{"compound": "m-zirconium(IV) oxide", "system": "S on the O site, O site surrounded by 3 Zr atoms averaging 2.09 Å away, m_tot(q = +1) = 1 μB, m_tot(q = 0) = 0 μB", "method": "DFT-HSE06", "remark": "it has rearranged away from the named sites; one charge is never the lowest (negative U); the host also self-traps holes; such values missed their lab check", "emission width at 0 K (hole capture at charge 0) [eV]": 0.45}
{"compound": "monoclinic HfO2", "space_group": "P21/c", "system": "Ir on Hf's site, net spin 1 μB at charge -4 and 0 μB at charge -5, in a metastable form at charge -5", "method": "DFT-HSE06", "remark": "one charge is never the lowest (negative U); an unsure charge correction; the host also self-traps holes; such values missed their lab check", "emission width at 0 K (hole capture at charge -5) [eV]": 0.50}
{"compound": "β-gallium sesquioxide", "space_group": "C2/m", "system": "Hg on the Ga site, Ga site surrounded by 6 O atoms averaging 2.00 Å away, m_tot(q = 0) = 1 μB, m_tot(q = -1) = 0 μB", "method": "DFT-HSE06", "remark": "such values missed their lab check", "emission width at 0 K (electron capture at charge 0) [eV]": 0.49}
{"compound": "elemental silicon", "system": "H interstitial defect, net magnetization 0 μB (q = +1), 1 μB (q = 0)", "method": "DFT-r2SCAN", "remark": "one charge is never the lowest (negative U); such values missed their lab check", "emission width at 0 K (electron capture at charge +1) [eV]": 0.08, "emission width at 0 K (hole capture at charge 0) [eV]": 0.08}
{"compound": "4H-carborundum", "system": "Ga on the Si site neighboring a C-site vacancy, on a hexagonal Si lattice site and a quasi-cubic C lattice site, total spin moment 0 μB in the +1 charge state and 1 μB in the 0 charge state", "method": "HISS", "remark": "such values missed their lab check", "emission width at 0 K (electron capture at charge +1) [eV]": 0.38, "emission width at 0 K (hole capture at charge 0) [eV]": 0.42}
{"compound": "alpha-quartz silicon(IV) oxide", "system": "Cr on the Si site, net magnetization 1 μB (q = +1), 2 μB (q = 0)", "method": "DD-r2SCAN", "remark": "such values missed their lab check", "emission width at 0 K (electron capture at charge +1) [eV]": 0.74, "emission width at 0 K (hole capture at charge 0) [eV]": 0.70}
{"compound": "hexagonal La2O3", "space_group": "P-3m1", "system": "vacancy of O, on the O site with 6 La neighbours at a mean 2.73 Å, net spin 0 μB at charge +2 and 1 μB at charge +1, in a metastable form at charge +2", "method": "DFT-r2SCAN", "remark": "such values missed their lab check", "emission width at 0 K (electron capture at charge +2) [eV]": 0.42}
{"compound": "InGaZnO4", "space_group": "P2/m", "system": "Mg on Zn's site next to a vacancy of O, with its cations ordered, on the O site with 3 In + 1 Zn neighbours at a mean 2.12 Å, net spin 1 μB at charge +1 and 0 μB at charge 0, in a metastable form at charge 0", "method": "DFT-r2SCAN", "remark": "one charge is never the lowest (negative U); the pair isn't bound at some charges; such values missed their lab check", "emission width at 0 K (hole capture at charge 0) [eV]": 0.41}
{"compound": "β-trisilicon tetranitride", "space_group": "P6₃/m", "system": "O interstitial defect, spin state with total moment 1 μB for defect charge +1 and 0 μB for defect charge 0, metastable form of the defect at charge 0", "method": "DD-r2SCAN", "remark": "such values missed their lab check", "emission width at 0 K (electron capture at charge +1) [eV]": 0.73}
{"compound": "α-aluminum(III) oxide", "space_group": "R-3c", "system": "Os on the Al site, net magnetization 2 μB (q = +3), 3 μB (q = +2)", "method": "HISS", "remark": "such values missed their lab check", "emission width at 0 K (electron capture at charge +3) [eV]": 0.77}
{"compound": "zinc-blende Si₀.₅Ge₀.₅", "system": "Co on the Si site, ordered alloy, total magnetic moment 1 μB for q = 0 and 2 μB for q = -1", "method": "DFT-r2SCAN", "remark": "may be a broken-symmetry spin state; such values missed their lab check", "emission width at 0 K (electron capture at charge 0) [eV]": 0.07, "emission width at 0 K (hole capture at charge -1) [eV]": 0.05}
{"compound": "gallium mononitride", "system": "Sn on the Ga site neighboring a Ga-site vacancy, net magnetization 1 μB (q = -1), 0 μB (q = -2)", "method": "HISS", "remark": "such values missed their lab check", "emission width at 0 K (electron capture at charge -1) [eV]": 0.46, "emission width at 0 K (hole capture at charge -2) [eV]": 0.44}
{"compound": "gallium monoarsenide", "system": "Hf on the Ga site, net magnetization 0 μB (q = +1), 1 μB (q = 0)", "method": "DFT-HSE06", "remark": "such values missed their lab check", "emission width at 0 K (hole capture at charge 0) [eV]": 0.09}
{"compound": "diamond-cubic Ge", "space_group": "Fd-3m", "system": "N on Ge's site next to a vacancy of Ge, net spin 0 μB at charge -1 and 1 μB at charge -2", "method": "DD-r2SCAN", "remark": "the spin is unsure; depends on the cell's size; such values missed their lab check", "emission width at 0 K (electron capture at charge -1) [eV]": 0.07, "emission width at 0 K (hole capture at charge -2) [eV]": 0.04}
{"compound": "indium monophosphide", "system": "Au on the In site, net magnetization 1 μB (q = -1), 0 μB (q = -2)", "method": "DFT-r2SCAN", "remark": "such values missed their lab check", "emission width at 0 K (electron capture at charge -1) [eV]": 0.11, "emission width at 0 K (hole capture at charge -2) [eV]": 0.11}